compound  case  method  remark  peak total electron-impact ionization cross section [Å²]
gaseous Ge(iPr)Cl3  name: trichloro(isopropyl)germane  binary-encounter-Bethe (BEB) theory on Hartree-Fock orbitals with an ωB97M-V threshold  this method missed its lab check  19.3
gaseous MgCl(OtBu)  name: (tert-butoxo)chloromagnesium  binary-encounter-Bethe (BEB) theory on Hartree-Fock orbitals with an ωB97M-V threshold  this method missed its lab check  18.0
gaseous Ga(NMe2)  name: (dimethylamido)gallium  binary-encounter-Bethe (BEB) theory on Hartree-Fock orbitals with an ωB97M-V threshold  this method missed its lab check  11.5
gaseous ZnMe2(PH3)  name: dimethyl(phosphine)zinc  binary-encounter-Bethe (BEB) theory on Hartree-Fock orbitals with an ωB97M-V threshold  this method missed its lab check  13.9
gaseous Sn(iPr)  name: isopropyltin  binary-encounter-Bethe (BEB) theory on G0W0 levels//ωB97X-D3(BJ)  this method missed its lab check  14.4